Simulation summary

Within r2SCAN+rVV10, BaAg2AsTe4 (space group I222) is found to have an absorption of a small sphere in water (400 to 700 nm) of 12 μm²/μm³ and an absorption of a small sphere in water (700 to 1350 nm) of 4.2 μm²/μm³.
NaTl₃Mn₂Br₉ (space group P3̄m1) was studied in r2SCAN+U+rVV10, where its resistivity times mean free path along worst axis equals 358 ×10⁻¹⁶ Ω m² and its spin polarisation of current equals 100 %.
Within r2SCAN+rVV10, CsAgPaSe₃ (space group Cmcm) is found to have an energy above hull of 4 meV/atom, a cohesive energy of 4.52 eV/atom, a density of 6.44 g/cm³ and a formation energy with spin-orbit coupling of -1.359 eV/atom.
Within DFT-r2SCAN, Mg₂CuAu₄Sn (space group R3̄m) is found to have a colour CIELAB (L*) of 89, a colour CIELAB (a*) of -1, a colour CIELAB (b*) of 1 and a colour CIELAB (C*) of 2.
Within DFT-r2SCAN, Ni₁₀Ga₆B (space group P3̄1m) is found to have a quadrupole coupling size (B) of 0.532 MHz and a highest NQR line (B) of 0.266 MHz.
Within r2SCAN shifted to the HSE06 gap, CdIn2GeN4 (space group I-42m) is found to have a refractive index at 589 nm (across c) of 2.64 and a refractive index at 589 nm (along c) of 2.55.
Within DFT-r2SCAN, TaCoRu₂ (space group P4/mmm) is found to have an electrons per atom (filled shells, Ta 5d) of 3.9, a band centre from the Fermi level (filled shells, Ta 5d) of -3.06 eV, an electrons per atom (filled shells, Co 3d) of 7.7, a band centre from the Fermi level (filled shells, Co 3d) of -2.20 eV, an electrons per atom (filled shells, Ru 4d) of 7.3 and a band centre from the Fermi level (filled shells, Ru 4d) of -2.79 eV.
Within DFT-r2SCAN, PbMg₆O₈ (space group Fm3̄m) is found to have a calculated least direct gap of 2.92 eV and a calculated band gap with spin-orbit coupling of 2.92 eV.